| formula | space group | functional | modulus of rigidity [GPa] | Young modulus [GPa] |
|---|---|---|---|---|
| CrFO7Pb2V | P21 | r2SCAN+U | 19 | 50 |